Calculated properties

compound, space group, functional, lowest ω_opt(Γ) (< 0 if imaginary) [cm-1]
Ag2 Al1, I4/mmm, r2SCAN, 119.7